DFT results

formula; case; method; remark; solute binding energy relative to a substitutional site in bulk Mo, negative if bound [eV]
Ca-doped Σ7 (321)[-111] symmetric tilt grain boundary in bcc Mo; replacing Mo at the most open boundary site, coverage of one solute atom per 0.93 nm²; r²SCAN; this method missed its lab check; -1.78